Calculated properties

When CoAg (P4/mmm) is calculated with DFT-PBEsol (remark: doubtful: the cell and its end members may not have kept one structure), the mixing energy relative to Ag and Co in the Fm3̄m structure is 466.9 meV per atom.